Computed values

Experiment gives In (phase not stated) a work function of 4.12 eV (polycrystal or average over low-index faces). Within r2SCAN+rVV10, In(001) surface (space group P4_132) (6.0 Å film) is found to have a work function of 4.06 eV.
Within WC, neutral hydrogen at an interstitial site (H_i) in Zr2MoCu intermetallic (space group Fm-3m) (32-atom cell) is found to have an electronic DOS in a window of about ±0.4 eV centered on the Fermi energy of 0.721 states/eV per atom.
Within HSE03, the (001) surface of WPt2 (space group Cmcm) (11.3 Å film) is found to have a calculated electronic band gap of 0.00 eV.
The (010) surface of Ti3Mo5 (space group C2/m) (6.7 Å film) was studied in HSE06, where its work function equals 4.77 eV.
A neutral C interstitial in In9Sn2Bi (space group P4/mmm) (24-atom cell, from the pure elements) was studied in PET-MAD-S 1.6 (machine-learned potential), where its ΔEf equals 2.61 eV.
A (001) thin film of yttrium platinum silicide (Y2PtSi) (about 7 Å thick (on the ordered crystal's own axes)) was studied in PBEsol, where its work function equals 2.61 eV.
A nickel substitutional on aluminum (Ni_Al) in ordered Ga0.75Al0.25Sb (space group Pm) (1 in 4) was studied in r2SCAN+rVV10 (remark: doubtful: the moment doesn't fit the electron count, so bands are partly filled on this k-mesh), where its M_tot per cell equals 1.37 μB and its highest spin magnetic moment among all atomic sites equals 0.839 μB.
Within B3LYP, CdZn2Se3 (space group P3m1) is found to have a calculated largest Eg near the Fermi energy of 2.131 eV and a calculated HOMO-LUMO energy gap ΔEHL of 2.131 eV.
Ba3RuFe2O9 (space group P-3m1) was studied in r²SCAN, where its electronic DOS in a window of about ±0.4 eV centered on the Fermi energy equals 0.197 states/eV per atom, its spin polarization near EF equals 39.28 % and its highest spin magnetic moment among all atomic sites equals 3.686 μB.
Within PBEsol, the (001) facet of Ti2In intermetallic (space group Cmcm) (12.0 Å film) is found to have a surface energy of 1.83 J/m2.
Neutral aluminum on the copper site (Al_Cu) in ordered Hf0.5Ti0.5CoCuAl (space group P-4m2) (32-atom cell, from the pure elements) was studied in HSE06 (remark: doubtful: it includes the strain energy of another functional's geometry), where its ΔEf equals -0.29 eV.
The (100) facet of LaAuZn2In intermetallic (space group I-4m2) (8.7 Å film) was studied in TASK, where its work function equals 3.36 eV.
Within WC, the (001) facet of Nb6Mo5Mn intermetallic (space group Immm) (6.7 Å film) is found to have a work function of 4.34 eV.
A neutral H vacancy in YHBr2 (space group R3m) (28-atom cell) was studied in LDA, where its M_tot per cell equals 1.001 μB and its highest spin magnetic moment among all atomic sites equals 0.177 μB.
The (110) surface of B2 HfRu (space group Pm-3m) (13.6 Å film) was studied in r²SCAN, where its work function equals 4.35 eV.
A neutral missing titanium atom (v_Ti) (next to 3 Mo, 8 Nb and 3 Ti) in Ti5Nb5Mo2 intermetallic (space group C2/m) (36-atom cell, from the pure elements) was studied in HSE06 (remark: doubtful: it includes the strain energy of another functional's geometry), where its ΔEf equals 2.47 eV.